Calculated properties

| formula | case | theory | remark | relaxation volume (charge +1, Fermi level at the valence band top) [Å³] | relaxation volume (charge +1, Fermi level at the conduction band bottom) [Å³] |
|---|---|---|---|---|---|
| alpha-alumina | nearest-neighbor C_O–Vac_O pair, charge-state-specific ground-state geometry | r2SCAN meta-GGA | not checked against measurements | 7.8 | 15.7 |